compound; case; functional; remark; Eckart tunneling factor at the highest transition state (100 °C); Eckart tunneling factor at the highest transition state (200 °C); Eckart tunneling factor at the highest transition state (300 °C); Eckart tunneling factor at the highest transition state (400 °C)
the gas-phase ligand exchange Ni(CH2CHCH2)2 + SiCl(CH3)3 → Ni(CH2CHCH2)Cl + Si(CH2CHCH2)(CH3)3; -; ωB97M-V//ωB97X-D3(BJ); -; 1; 1; 1; 1
the gas-phase protolysis Ti(N(CH3)2)2Cl2 + HCl → Ti(N(CH3)2)Cl3 + HN(CH3)2; -; ωB97M-V//ωB97X-D3(BJ); -; 1; 1; 1; 1
gas-phase ligand exchange between SiH(CH₃)₃ and SiH₃N(CH₃)₂ to give SiH(CH₃)₂(N(CH₃)₂) and SiH₃CH₃; -; ωB97M-V//ωB97X-D3(BJ); -; 1; 1; 1; 1
the gas-phase abstraction Ta((CH3)3CN)(N(CH3)2)3 + OH → Ta(CH3C(CH2)(CH3)N)(N(CH3)2)3 + H2O; -; ωB97M-V//ωB97X-D3(BJ); -; 1; 1; 1; 1
formation of W(SiF₂CH₃)(CH₃)₅ from W(CH₃)₆ and SiF₂ via gas-phase insertion; -; ωB97M-V//ωB97X-D3(BJ) (ωB97X-V for some structures); -; 1; 1; 1; 1
gas-phase ligand exchange NbH3Cp2 + Zn(C2H5)2 → NbH2(C2H5)Cp2 + ZnH(C2H5); -; ωB97M-V//ωB97X-D3(BJ); -; 1.1; 1; 1; 1
protolytic elimination of HN(CH₃)₂ from SiH₃N(CH₃)₂ + PH₃ to form PH₂SiH₃ in the gas phase; -; ωB97M-V//ωB97X-D3(BJ); -; 1.1; 1; 1; 1
the gas-phase ligand exchange Ru(CH2CHCH2)2(cod) + SiH3N(CH3)2 → Ru(CH2CHCH2)(N(CH3)2)(cod) + SiH3CH2CHCH2; cod: 1,5-cyclooctadiene; ωB97M-V//ωB97X-D3(BJ); -; 1; 1; 1; 1
protolytic elimination of HBr from MoO₂BrF + HF to form MoO₂F₂ in the gas phase; -; ωB97M-V//ωB97X-D3(BJ); -; 1.3; 1.2; 1.1; 1.1
gas-phase protolysis TaH3Cp2 + CH3CH2OH → TaH2(CH3CH2O)Cp2 + H2; -; ωB97M-V//ωB97X-D3(BJ); -; 1.4; 1.3; 1.2; 1.1
protolytic elimination of HCl from SiCl₃OCH₃ + CH₃OH to form SiCl₂(OCH₃)₂ in the gas phase; -; ωB97M-V//ωB97X-D3(BJ); -; 1; 1; 1; 1
the gas-phase protolysis BBr3 + CH3CH(CH3)OH → BBr2OCH(CH3)2 + HBr; -; ωB97M-V//ωB97X-D3(BJ); -; 1; 1; 1; 1
gas-phase reaction of CpRu(CO)2Et with BCl₃ to give CpRu(CO)2Cl and BCl₂CH₂CH₃; -; ωB97M-V//ωB97X-D3(BJ); -; 1; 1; 1; 1
gas-phase reaction Al(CH3CH(CH3)O)(CH3)2 + SiF(OSiH3)3 → Al(CH3CH(CH3)O)(CH3)F + Si(CH3)(OSiH3)3; "second reactant: a molecular model of a fluoride; surface modeled: silica"; ωB97M-V//ωB97X-D3(BJ); -; 1; 1; 1; 1
HfI₄ + SiHCl₃ → Hf(SiCl₃)I₃ + HI (silylation, gas phase); -; ωB97M-V//ωB97X-D3(BJ); -; 1; 1; 1; 1
the gas-phase abstraction Ir(Me-amd)(CO)2 + Cl → Ir(CH3NC(CH2)NCH3)(CO)2 + HCl; Me-amd: N,N'-dimethylacetamidinate; ωB97M-V//ωB97X-D3(BJ); -; 1; 1; 1; 1
protolytic elimination of HBr from WBr₃Cl₂ + HCl to form WBr₂Cl₃ in the gas phase; -; ωB97M-V//ωB97X-D3(BJ); -; 1.2; 1.2; 1.1; 1.1
the gas-phase protolysis SiCl(CH3)3 + CH3CH2OH → SiCl(CH3)2(OCH2CH3) + CH4; -; ωB97M-V//ωB97X-D3(BJ); -; 2.4; 1.7; 1.4; 1.3
bimolecular gas-phase exchange In(CH₃)₃ + SiCl(CH₃)₃ → In(CH₃)₂Cl + Si(CH₃)₄; -; ωB97M-V//ωB97X-D3(BJ); -; 1; 1; 1; 1
formation of Ti(SiCl₂CH₃)Cl₃ from Ti(CH₃)Cl₃ and SiCl₂ via gas-phase insertion; -; ωB97M-V//ωB97X-D3(BJ); -; 1; 1; 1; 1
bimolecular gas-phase exchange GeH₂(CH₃)₂ + Al(CH₃)₃ → GeH(CH₃)₃ + AlH(CH₃)₂; -; ωB97M-V//ωB97X-D3(BJ); -; 1.1; 1; 1; 1
bimolecular gas-phase exchange GeH₄ + Al(C₂H₅)₃ → GeH₃CH₂CH₃ + AlH(C₂H₅)₂; -; ωB97M-V//ωB97X-D3(BJ); -; 1.1; 1; 1; 1
the gas-phase ligand exchange CrO2Cl2 + SiH2Cl2 → CrH(O)2Cl + SiHCl3; -; ωB97M-V//ωB97X-D3(BJ); -; 1; 1; 1; 1
gas-phase ligand exchange Mo((CH3)3CN)2(N(CH3)2)2 + SiH2Cl2 → MoH((CH3)3CN)2(N(CH3)2) + SiHCl2N(CH3)2; -; ωB97M-V//ωB97X-D3(BJ); -; 1; 1; 1; 1
gas-phase reaction RuCp2 + Si(NH2)(OSiH3)3 → Ru(NH2)Cp + Si(OSiH3)3(cyclo[CHCHCHCHCH]); "second reactant: a molecular model of an amino group on oxide; surface modeled: silicon oxynitride"; ωB97M-V//ωB97X-D3(BJ); another of the model's groups binds in the highest saddle, which may lie too low; 1; 1; 1; 1
gas-phase ligand exchange Ru(CH3)Cp(CO)2 + SiH3N(CH3)2 → Ru(N(CH3)2)Cp(CO)2 + SiH3CH3; -; ωB97M-V//ωB97X-D3(BJ); -; 1.1; 1; 1; 1
homogeneous gas-phase conversion of MoCl₅ to Mo(N(CH₃)₂)Cl₄ by ligand exchange with Al(N(CH₃)₂)3 releasing Al(N(CH₃)₂)2Cl; -; ωB97M-V//ωB97X-D3(BJ); -; 1; 1; 1; 1
gas-phase silylation Pt(MeCp)(CH3)3 + SiHCl3 → Pt(SiCl3)(MeCp)(CH3)2 + CH4; -; ωB97M-V//ωB97X-D3(BJ); -; 1.2; 1.1; 1.1; 1.1
protolytic elimination of CH₄ from In(CH₃)(OH)₂ + H₂O to form In(OH)₃ in the gas phase; -; ωB97M-V//ωB97X-D3(BJ); -; 5.5; 2.6; 1.9; 1.6
the gas-phase protolysis Ta(CH3)3Cl2 + PH3 → Ta(CH3)3(PH2)Cl + HCl; -; ωB97M-V//ωB97X-D3(BJ); -; 0.98; 0.98; 0.97; 0.97
the gas-phase protolysis MoH2(EtCp)2 + CH3OH → MoH2(CH3O)(EtCp) + EtCpH; EtCpH: 1-ethylcyclopentadiene; ωB97M-V//ωB97X-D3(BJ); -; 2.7; 1.9; 1.5; 1.4
gas-phase protolysis TaH3Cp2 + CH3OH → TaH3(CH3O)Cp + CpH; -; ωB97M-V//ωB97X-D3(BJ); -; 2.2; 1.6; 1.4; 1.3